Calculated properties

r2SCANh predicts that sillenite Bi<sub>12</sub>TiO<sub>20</sub> has a heat of formation of -1.45 eV per atom.